Simulation summary

NbC (F-43m, no. 216), neutral Nb vacancy defect (v_Nb), 32-atom simulation cell | GGA-PBE | electronic density of states near the Fermi level (within about 0.4 eV): 0.439 states/eV per atom
CoAl (P-3m1), Sn substituting for Al (next to 9 Al and 3 Co), 16.7% Sn | DFT-LDA | electronic density of states near the Fermi level (within about 0.4 eV): 0.892 states/eV per atom | spin polarization near the Fermi level: -52.56 % | total spin magnetic moment of the cell: 8.872 Bohr magnetons | maximum site-projected spin moment: 1.876 Bohr magnetons
CoRuV2Si2 (Pmn21, no. 31) | GGA-PBE | a-axis length: 3.681 Å | unit-cell parameter b: 6.025 Å | unit-cell parameter c: 6.994 Å | ρ: 6.810 g/cm³ | average nearest-neighbor distance: 2.380 Å | minimum interatomic distance: 2.292 Å
TiMgO3, (0001) slab, ≈9 Å thick, Ti → Si substitution at the outermost Ti sites | LAK | calculated electronic band gap: 4.01 eV